DFT results

With GGA-PBEsol, we obtain for the (010) surface plane of ordered Cd0.75Hg0.25S (Pmn21, orthorhombic) (14.3 Å thick film) a surface energy of 0.32 J/m2.
Calculations on the (100) surface plane of RhCo2 (P4/nmm, tetragonal) (10.3 Å thick film) with SevenNet-l3i5 (machine-learned potential) yield a surface energy of 2.24 J/m2.
Calculations on the (110) surface plane of chalcopyrite CuBSe2 (9.3 Å thick film) with r²SCAN yield a surface energy of 0.29 J/m2.
With HSE, we obtain for the (10-10) surface plane of BaPdAg2Ga4 (R-3m, rhombohedral) (6.3 Å thick film) (remark: doubtful: it includes the strain energy of another functional's geometry) a surface energy of 0.78 J/m2.